DFT results

We ran PBEsol+D3(BJ) on the (010) surface of B3PAsSb (Cm) (3.4 Å film) and found that its calculated band gap is 1.14 eV.
We ran HSEsol on the (1 1 0) surface of Pb4GeTe5 (I4) (slab thickness = 14.2 Å) and found that its calculated band gap is 1.55 eV.
When Ti2Ni2Al (P4/mbm) is calculated with HSE12s, the calculated band gap is 0.00 eV.
We ran SG4 on Sr2N2F (C2/c) and found that its calculated band gap is 0.00 eV.
When Sr3SeTe2 (P-3m1) is calculated with DD-PBE0, the calculated band gap is 2.67 eV.
When the (1 0 0) surface of V3Ru5 (Pbam) (slab thickness = 13.0 Å) is calculated with DFT (LDA), the calculated band gap is 0.00 eV.
When the (1 1 0) surface of ordered Sn0.4Ge0.2Si0.4 (C2/m) (8.2 Å layer with hydrogen surface passivation) is calculated with HSEsol, the calculated band gap is 1.92 eV.
When Ca2TiGeO6 (I4/m) is calculated with B3PW91, the calculated band gap is 4.93 eV.
When the (0001) surface of Pt3AuSb8 (R-3) (slab thickness = 11.3 Å) is calculated with HISS, the calculated band gap is 0.00 eV.
We ran hybrid DFT (HSE06) on Zr3Pd4Sb4 (I-42m) and found that its calculated band gap is 0.96 eV.
When the (0 1 0) surface of Na3Sr2CaSb2Bi (Amm2) (slab thickness = 7.0 Å) is calculated with hybrid DFT (HSE06), the calculated band gap is 0.65 eV.
When the (100) surface of MgNi2P2 (I4/mmm) (7.6 Å film) is calculated with hybrid DFT (HSE06), the calculated band gap is 0.00 eV.
As measured, bulk Ca2Nb2O7 (phase not stated) has a band gap of 4.3 eV (powder). When the (1 1 0) surface of Ca2Nb2O7 (C2/m) (slab thickness = 10.9 Å) is calculated with sX-LDA, the calculated band gap is 5.42 eV.
We ran DFT (PBEsol) on the (10-10) surface of AgMnSe2 (P-3m1) (slab thickness = 13.0 Å) and found that its calculated band gap is 0.00 eV.
When the (110) surface of RuCuAl2 (Fm-3m) (8.4 Å film) is calculated with hybrid DFT (HSE06), the calculated band gap is 0.00 eV.
When ordered Ba0.5Sr0.5FeRhP2 (C222) is calculated with hybrid DFT (HSE06), the calculated band gap is 0.00 eV.